## w-aluminum nitride, hydrogen–carbon defect pair (H<sub>i</sub>–C<sub>N</sub>), charge +1, spin 1/2, about Cs symmetry, nucleus: N with 4 Al at 1.87 to 1.90 Å, 3.03 Å from the atom with the most spin, mean of 2 alike
DFT-HSE06 results
p-orbital spin population in the atom's PAW sphere: 0.038 electrons

## gaseous MoH6, name: molybdenum hexahydride
B2GP-PLYP-D3(BJ)//ωB97X-D3(BJ) results
remark: not checked against measurements
IE_v: 10.74 eV
AIE (cation rearranges): 7.55 eV
vertical first electron affinity: 0.71 eV
AEA: 1.41 eV
anion vertical detachment energy: 2.55 eV

## Mg-doped antipolar orthorhombic Pbca Hf<sub>0.5</sub>Zr<sub>0.5</sub>O<sub>2</sub> with 3.12% Mg on the cation sites and 1.56% charge-compensating O vacancies on the O sites, in-plane lattice fixed to the polar phase's (111) plane at -3% biaxial strain, most stable orientation of this phase, one Zr<sub>16</sub>Hf<sub>15</sub>MgO<sub>63</sub> special quasirandom structure
HSE06 on r²SCAN+rVV10 geometries results
remark: not checked against measurements
calculated E<sub>g</sub> (counting any defect levels): 5.51 eV

## amorphous multicomponent oxide with In, Ga and Zn cations in a mole ratio of 1:2:1, In atom (neighbours O at 2.10, 2.11, 2.19, 2.19 and 2.21 Å; nearest metal Ga at 2.88 Å; 2.4 Å from the defect) at an O vacancy holding one H (charge 0; as H on metal; the missing O was bonded to 3 In and 1 Ga; nearest metals Ga at 2.2 Å, In at 2.4 Å, In at 2.5 Å, In at 2.6 Å and Zn at 3.1 Å)
DFT-r2SCAN results
remark: a learned potential made the glass; it may ionize in a larger cell; this form is never the stable one in HSE06
s-orbital spin population in the atom's PAW sphere: 0.008 electrons
p-orbital spin population in the atom's PAW sphere: 0.001 electrons
on-site d spin population (PAW sphere): 0.000 electrons